- tetragonal Ga4P2AsSb (P-4m2), neutral antisite As on the P sublattice, 32-atom supercell, elemental reference states: PBEsol E_form 0.11 eV
- ScPd5Te (P4/mmm), I substituting for Te, 1 in 4: PBEsol N(E) within ~0.4 eV of EF 0.408 states/eV per atom
- VMo (Pmmn), (100) surface, 9.2 Å film: vdW-DF3-opt1 N(E) within ~0.2 eV of EF 1.058 states/eV per atom
- Ni2AuAgPb4 (P2/m): r2SCAN N(E) within ~0.4 eV of EF 0.561 states/eV per atom
- RuIr3 (R-3m): LDA N(E) within ~0.2 eV of EF 0.927 states/eV per atom, mean magnitude of the group velocity on the Fermi surface 6.448 10⁵ m/s
- triclinic Gd2CuS2Te2O14 (P-1), neutral vacant O site (site 3 of 7), 42 atoms per supercell: r2SCAN net magnetic moment of the simulation cell (spin only) 30 μ_B, highest spin moment of any atom 6.932 μ_B
- W2Mo5 (I4/mmm), (101) surface, 9.3 Å film: r2SCAN theoretical energy gap 0.00 eV
- monoclinic La2GaN3 (001) (C2/c), film 17.8 angstroms in thickness: MS-B86bl theoretical Eg^dir 1.451 eV
- orthorhombic Ta2W3Mo3 (Pmm2), substitutional Ti impurity at the Mo site (next to 4 Mo, 2 Ta and 2 W), 1/12 substitution: r2SCAN N(E) within ~0.4 eV of EF 0.499 states/eV per atom
- orthorhombic YbCeSe3 (110) (Cmcm), film 15.2 angstroms in thickness: MS0 (remark: doubtful: it includes the strain energy of another functional's geometry) γ_surf 0.76 J/m2
- monoclinic Zn6S5Te (100) (C2), film 17.4 angstroms in thickness: HISS VBM depth below vacuum 6.58 eV
- monoclinic MgZrNb2O8 (C2), neutral antisite Mg on the Nb sublattice (site 2 of 2), 24-atom supercell, elemental reference states: SevenNet-0 (machine-learned potential) E_form 7.16 eV
- PdCuP2O7 (C2), neutral O vacancy (site 4 of 4), 33-atom cell: BEEF-vdW (remark: not the ground state) N(E) within ~0.4 eV of EF 0.364 states/eV per atom, near-EF spin polarization -4.28 %, net magnetic moment of the simulation cell (spin only) 1.917 μ_B, highest spin moment of any atom 0.596 μ_B
- monoclinic Y6PAs5 (C2/m), neutral vacant As site (site 2 of 3), 36 atoms per supercell: r2SCAN+D3(BJ)-ATM N(E) within ~0.4 eV of EF 0.177 states/eV per atom
- PdAl (P213), Na substituting for Pd, 1 in 16: PBEsol (remark: doubtful) ΔE_sub 3.02 eV
- CrGa4 (R-3m), Ti substituting for Cr, 1 in 5: r2SCAN a 8.019 angstrom, lattice parameter c 4.909 angstrom, ⟨d⟩ from the doped site to its 8 NNs 2.533 angstrom, volume change per atom 3.772 %